formula	system	method	remark	result
non-crystalline In-Zn oxide of metal composition In:Zn = 1:3	O atom (bonded to 4 Zn; 2.57 Å from the defect) at interstitial H (charge -1; as a hydroxyl; nearest metals Zn at 2.3 Å, Zn at 2.5 Å, Zn at 2.6 Å, In at 2.7 Å and Zn at 3.0 Å)	r²SCAN	such values missed their lab check; a learned potential made the glass; it may ionize in a larger cell; metals trap two of the electrons, and in HSE06 such forms are almost never as stable as charge +1	electric quadrupole coupling constant C_Q of the O-17 nucleus -2.98 MHz; electric-field-gradient (EFG) asymmetry η 0.40
HCN(ads) on Ir(111)	-	rev-vdW-DF2	this method missed its lab check on binding energies	harmonic Gibbs free energy of adsorption at 10 Pa and 200 °C -0.17 eV; harmonic Gibbs free energy of adsorption at 10 Pa and 300 °C 0.09 eV; harmonic Gibbs free energy of adsorption at 10 Pa and 400 °C 0.35 eV